Computed values

compound, method, remark, relative energy of the lower-edge step site (terrace = 0) [eV]
"a single Ru adatom at an A step (with a square microfacet), with Co in every third site of its edge, of Ru(0001)", PBEsol, functionals disagree on its spin; the added element's arrangement is assumed, -1.134